Computed values

SnSbF5 (Cc, no. 9) by HSE06 hybrid DFT → calculated band gap 4.74 eV
CsTl2VCl6 (R-3, no. 148) by HSE06 hybrid DFT → calculated band gap 2.85 eV